Calculated properties

Crystal; Space group; Method; Volume [Å³/atom]
Rb3Tl2Cl3F2; I4/mmm; r2SCAN+rVV10; 33